DFT results

Formula	Space group	Case	Method	Remark	Result
SnInAu2	Pmmn	started as Pmmn	HSE	doubtful: it includes the strain energy of another functional's geometry	enthalpy of formation -0.19 eV/atom
FeSi-type CrGe	-	-	GGA-PBEsol	-	V/N 13.0 Å3/atom
V4GaPb	P4/mmm	on the lattice of V4GaGe	GGA-PBEsol	-	R(589 nm) 49.07 %; index of refraction at 589 nm 3.888; extinction coefficient at 589 nm 2.578; index of refraction at 193 nm 1.589; extinction coefficient at 193 nm 2.238
ordered Cd0.25Zn0.75Se0.125S0.125Te0.75	Cm	-	HSE	-	lattice parameter a 28.27 Å; cell length b 4.326 Å; lattice parameter c 7.488 Å; calculated density 5.439 g/cm³; nearest-neighbor distance averaged over all atoms 2.582 Å; ∠(a, c) of the conventional cell 95.05 degrees